DFT results

hydroxylated monoclinic ZrO2(-111), with 4.5 bridging OH per nm², reaction O-[C4H12NSi]* + MoO2Cl2 → O-MoOCl2(O[C4H12NSi])* at a full inhibitor layer of bis(dimethylamino)dimethylsilane (bound by SiMe2(NMe2)2 + H* → SiC4H12N* + C2H7N; 2.3 per nm²), 1.33 nm² cell, gas at 10 Pa | transition-state theory on r²SCAN+rVV10 (remark: not checked against measurements; from a constrained structure, not a true saddle; the reference layer relaxed to a lower form; the top may be a constrained point on the way into the layer; with estimated vibrations) | log10(A / s⁻¹) for the reaction from the adsorbed state at 400 °C 12.2 | lg(k/s⁻¹) for the reaction starting from the adsorbed state, 400 °C -0.9
pristine TiN(100), reaction [C4H9S]* + HfCl4 → Cl* + [C4H9S]HfCl3 at a full inhibitor layer of butanethiol (bound by BuSH → C4H9S* + ½ H2; 5.6 per nm²), A = 1.78 nm², P = 10 Pa | transition-state theory on r²SCAN+rVV10 (remark: not checked against measurements; from a constrained structure, not a true saddle; the reference layer relaxed to a lower form; the top may be a constrained point on the way into the layer; with estimated vibrations) | log10(A / s⁻¹) for the reaction from the adsorbed state at 250 °C 12.0 | lg(k/s⁻¹) for the reaction starting from the adsorbed state, 250 °C -13.3
a-SiO2 with an OH site density of 4.1 sites/nm², reaction O-[C4H12NSi]* + Ru(EtCp)(dmpd) → O-Ru(EtCp)* + [C4H12NSi]dmpd (Ru(EtCp)(dmpd) = (2,4-dimethylpentadienyl)(ethylcyclopentadienyl)ruthenium) at a full inhibitor layer of bis(dimethylamino)dimethylsilane (bound by SiMe2(NMe2)2 + H* → SiC4H12N* + C2H7N; 2.1 per nm²), A = 1.45 nm², P = 10 Pa | transition-state theory on r²SCAN+rVV10 (remark: not checked against measurements; from a constrained structure, not a true saddle; one patch of a glass that a learned potential made; the slab has a lower form; with estimated vibrations) | log10(A / s⁻¹) for the reaction from the adsorbed state at 250 °C 13.5 | lg(k/s⁻¹) for the reaction starting from the adsorbed state, 250 °C -24.8
clean ruthenium (0001) surface, reaction Ru(PhEt)(Et-chd) → Ru(PhEt)* + Et-chd* (Ru(PhEt)(Et-chd) = (1-ethyl-1,4-cyclohexadiene)(ethylbenzene)ruthenium) at a full inhibitor layer of aniline (bound by aniline → C6H6N* + ½ H2; 1.9 per nm²), A = 1.57 nm², P = 10 Pa | transition-state theory on r²SCAN+rVV10 (remark: not checked against measurements; an unconfirmed saddle; the inhibitors move aside, over an unknown barrier; with estimated vibrations) | log10(A / s⁻¹) for the reaction from the adsorbed state at 250 °C 15.0 | lg(k/s⁻¹) for the reaction starting from the adsorbed state, 250 °C -6.7
a-Si3N4 slab terminated by NH2 (4.3 nm⁻²) and NH (4.3 nm⁻²), reaction [C5H9O2]* + MoO2Cl2 → Cl* + [C5H9O2]MoO2Cl at a full inhibitor layer of pivalic acid (bound by tBuCOOH + NH2* → C5H9O2* + NH3; 3.4 per nm²), less one molecule per cell,, A = 1.16 nm², P = 10 Pa | transition-state theory on r²SCAN+rVV10 (remark: not checked against measurements; from a constrained structure, not a true saddle; its edge-sharing tetrahedra may be unusually reactive; one patch of a glass that a learned potential made; the slab has a lower form; with estimated vibrations) | log10(A / s⁻¹) for the reaction from the adsorbed state at 400 °C 13.2 | lg(k/s⁻¹) for the reaction starting from the adsorbed state, 400 °C 2.0
clean tungsten (110) surface, reaction phenol → C6H5O* + H* (by C-H scission), A = 1.13 nm², P = 10 Pa | transition-state theory on r²SCAN+rVV10 (remark: this method missed its lab check on sticking probabilities; with estimated vibrations) | log10(A / s⁻¹) for the reaction from the adsorbed state at 250 °C 13.0 | lg(k/s⁻¹) for the reaction starting from the adsorbed state, 250 °C 5.2
a-HfO2 with an OH site density of 6.7 sites/nm², reaction Hf(NMe2)4 → HfC8H24N4(H)* (in which the surface's O-H bond parts, with what it took from the surface in brackets; Hf(NMe2)4 = tetrakis(dimethylamido)hafnium) at a full inhibitor layer of trimethoxy(phenyl)silane (bound by SiPh(OMe)3 + H* → SiC8H11O2* + CH4O; 2.5 per nm²), less one molecule per cell,, A = 1.19 nm², P = 10 Pa | transition-state theory on r²SCAN+rVV10 (remark: not checked against measurements; one patch of a glass that a learned potential made; the reference layer relaxed to a lower form; with estimated vibrations) | log10(A / s⁻¹) for the reaction from the adsorbed state at 250 °C 9.9 | lg(k/s⁻¹) for the reaction starting from the adsorbed state, 250 °C 6.0
bare TiSi2 (C54) (001), reaction RuCpEt(CO)2 → Ru(C5H5)(CO)2* + Et* (RuCpEt(CO)2 = dicarbonyl(cyclopentadienyl)(ethyl)ruthenium), A = 1.57 nm², P = 10 Pa | transition-state theory on r²SCAN+rVV10 (remark: this method missed its lab check on sticking probabilities; a higher saddle may lie on the way; includes a rearrangement of the surface; the adsorbed molecule has a nearly broken bond; the slab has a lower form; with estimated vibrations) | log10(A / s⁻¹) for the reaction from the adsorbed state at 250 °C 12.7 | lg(k/s⁻¹) for the reaction starting from the adsorbed state, 250 °C -0.5
clean (010) surface of orthorhombic NiSi (Pnma, b < a and b < c), reaction HfCl4 → HfCl3* + Cl* at a full inhibitor layer of butanethiol (bound by BuSH → C4H9S* + H*; 4.4 per nm²), less one molecule per cell,, A = 1.13 nm², P = 10 Pa | transition-state theory on r²SCAN+rVV10 (remark: not checked against measurements; a higher saddle may lie on the way; other bonds change too; the reference layer relaxed to a lower form; the slab has a lower form; with estimated vibrations) | log10(A / s⁻¹) for the reaction from the adsorbed state at 250 °C 13.1 | lg(k/s⁻¹) for the reaction starting from the adsorbed state, 250 °C 3.8
clean copper (111) surface, reaction [C2H3O2]* + MoCl5 → Cl* + [C2H3O2]MoCl4* at a full inhibitor layer of acetic acid (bound by AcOH → C2H3O2* + ½ H2; 6.7 per nm²), A = 1.48 nm², P = 10 Pa | transition-state theory on r²SCAN+rVV10 (remark: not checked against measurements; a higher saddle may lie on the way; an unconfirmed saddle; the adsorbed precursor is ionized, so this holds only at about one per cell; with estimated vibrations) | log10(A / s⁻¹) for the reaction from the adsorbed state at 400 °C 12.4 | lg(k/s⁻¹) for the reaction starting from the adsorbed state, 400 °C 4.2
native oxide of molybdenum, modeled as amorphous MoO3 with 4.1 OH per nm², reaction Ru(EtCp)2 → C14H17Ru* + H* (by C-H scission; Ru(EtCp)2 = bis(ethylcyclopentadienyl)ruthenium), A = 1.46 nm², P = 10 Pa | transition-state theory on r²SCAN+rVV10 (remark: this method missed its lab check on sticking probabilities; a lower path may exist; an electron probably moves on adsorption; its electronic state is in doubt; one patch of a glass that a learned potential made; the adsorbed molecule is an ion; with estimated vibrations) | log10(A / s⁻¹) for the reaction from the adsorbed state at 250 °C 12.0 | lg(k/s⁻¹) for the reaction starting from the adsorbed state, 250 °C -2.5
clean platinum (111) surface, reaction Ru(chd)(CO)3 → RuC9H8O3* (in which its Ru-C bond parts; Ru(chd)(CO)3 = tricarbonyl(1,3-cyclohexadiene)ruthenium), A = 1.07 nm², P = 10 Pa | transition-state theory on r²SCAN+rVV10 (remark: this method missed its lab check on sticking probabilities; its electronic state is in doubt; the adsorbed molecule has a nearly broken bond; the saddle may be that of another motion; with estimated vibrations) | log10(A / s⁻¹) for the reaction from the adsorbed state at 250 °C 13.0 | lg(k/s⁻¹) for the reaction starting from the adsorbed state, 250 °C -10.5